DFT results

Cr3WO6 (R3) / r²SCAN+U / volume per atom: 10.3 A^3/atom